First-principles data

crystal & system & functional & remark & result \\
\hline
SiCl2SiCl3 adsorbed on Si-terminated tetragonal MoSi2(112) precovered with 9.7 O per nm² & 1.24 nm² cell & rev-vdW-DF2 & the surface itself rearranges; the layer rearranges into a lower form than its reference; the layer has a lower arrangement that the search missed; the search may have missed a lower arrangement of the layer; may include a further rebuilding of the surface & minimum Si-Si bond length between adsorbate and surface 2.41 Å; d_max(Cl-Si) within the adsorbate 2.08 Å; length of the Si–Si bond in the adsorbed state 2.35 Å \\
Ni/Si-terminated NiSi(111) with adsorbed SiH3SiHSiH3 & - & rev-vdW-DF2 & - & minimum Si-Si bond length between adsorbate and surface 2.35 Å; d_max(Si-H) within the adsorbate 1.50 Å; length of the Si–Si bond in the adsorbed state 2.35 Å \\
SiI* on Si-terminated C54-TiSi2(111) precovered with 17.6 Si*/nm² & lateral cell area: 1.36 nm² & rev-vdW-DF2 & the surface itself rearranges; the layer rearranges into a lower form than its reference; the layer has a lower arrangement that the search missed; the search may have missed a lower arrangement of the layer & minimum Si-Si bond length between adsorbate and surface 2.35 Å; length of the Si–I bond in the adsorbed state 2.52 Å \\
SiH2/PtSi(011), Si-terminated, axes b < a < c & - & rev-vdW-DF2 & - & minimum Si-Si bond length between adsorbate and surface 2.31 Å; nearest surface Pt distance from adsorbate Si 2.44 Å; length of the Si–H bond in the adsorbed state 1.49 Å \\